DFT results

Ga2SiSe (#122) / DFT-r2SCAN / electron band mass: 0.19 m_0
Li4SnPbS4Se2 (#8) / DFT (LDA) (remark: doubtful: it includes the strain energy of another functional's geometry) / E_f: -0.84 eV per atom
Ta3VIr2Co4 (#38) / DFT (LDA) / density of states N(E) averaged over approximately E_F ± 0.4 eV: 0.899 states/eV per atom
LaMnF5 (#15), calcium substituting for lanthanum (Ca(La)), 1 of 4 replaced / DFT-PBEsol (remark: not the ground state) / total spin magnetic moment of the cell: 19 μ_B / largest local spin magnetic moment μ_spin: 4.048 μ_B